Computed values

Q: What does r²SCAN give for Cu3PS4 in P-43m?
A: The density is 4.23 g/cm³, the energy above competing phases is 40 meV/atom and the cohesive energy is 3.69 eV/atom.

Task: estimate the r²SCAN result for intermetallic RuAl₆ in No. 63.
Answer: density 4.03 g/cm³, energy above competing phases 0 meV/atom, cohesive energy 4.33 eV/atom and states at Fermi level 0.27 per eV per atom

Task: estimate the r2SCAN+rVV10 result for Mg₂CdTeSe₂ in No. 36.
Answer: density 4.29 g/cm³, energy above competing phases 55 meV/atom and cohesive energy 3.23 eV/atom

Task: estimate the r2SCAN+D4 result for Hg(NO₃)₂ in No. 205.
Answer: density 4.70 g/cm³ and energy above competing phases -60 meV/atom
As measured, Hg(NO3)2 (phase not stated) has a density of 4.3 g/cm³ (298 K).

Q: What does r²SCAN give for yttrium magnesium telluride (YMg₄Te₆) in No. 164?
A: The density is 4.16 g/cm³, the energy above competing phases is 98 meV/atom, the cohesive energy is 3.30 eV/atom and the states at Fermi level is 0.14 per eV per atom.

Task: estimate the r²SCAN result for trigonal V₆C₅.
Answer: density 5.69 g/cm³, energy above competing phases -25 meV/atom, cohesive energy 6.67 eV/atom and states at Fermi level 0.51 per eV per atom

Task: estimate the GGA-PBEsol result for Ba4Pt4CdZn2In in P222.
Answer: density 9.21 g/cm³, energy above competing phases 59 meV/atom and states at Fermi level 0.48 per eV per atom

Q: What does r2SCAN+rVV10 give for CsSc12Hf8B4S18 in Pmm2?
A: The density is 5.70 g/cm³, the energy above competing phases is 39 meV/atom, the cohesive energy is 6.15 eV/atom and the states at Fermi level is 0.40 per eV per atom.